First-principles data

extra O atom at an interstitial site near the amorphous Al2O3/amorphous In3GaZn2O8 interface, 2.8 Å from interface 1 on the amorphous In3GaZn2O8 side, bonds to 1 In, 1 O, 1 Zn in charge state +2 and to 1 Al, 2 In, 1 Zn in charge state -2 by HISS (remark: one site in one model; a metastable level in HSE06; the glass itself may hold the carrier; not converged with the cell's size; its depth differs with its charge; the same calculation in HSE06 missed its lab check) => 0/-1 CTL referenced to the VBM of amorphous In3GaZn2O8 2.93 eV
a shorted capacitor of polar (Pca21) ZrO2 (001) between Mo(110) electrodes, 8 cation planes thick, bcc Mo strained to fit the film, abrupt single-domain model, polarization counted from cubic fluorite, with 1/2 O removed and 1/2 F added for each outermost cation at its top interface, polarized away from the top interface, planes counted from the interface that the polarization points away from by r2SCAN+rVV10 (remark: not checked against measurements) => Fermi-level density of states of cation layer 1 0.11 per eV per cation, Fermi-level density of states of cation layer 2 0.0076 per eV per cation, Fermi-level density of states of cation layer 3 0.00043 per eV per cation, Fermi-level density of states of cation layer 4 3.9e-05 per eV per cation, Fermi-level density of states of cation layer 5 5.2e-05 per eV per cation, Fermi-level density of states of cation layer 6 0.00063 per eV per cation